Computed values

a-SiO2 (4.1 Si-CH3/nm²), etch step (*O)3Si(CH3) + H2O(g) → (*O)2Si(CH3)(OH) + *OH (H2O breaking the Si-O back bond), Si site, reactant r(Si-O) = 1.62, 1.64, 1.67 Å and r(Si-C) = 1.85 Å, rupture of the 1.62 Å bond, A_cell = 1.45 nm² | r²SCAN+rVV10 (remark: one patch of a glass that a learned potential made; one site of one small amorphous model; charges from the smooth valence density) | net Bader charge on the atoms originating from the gas at the transition state -0.09 e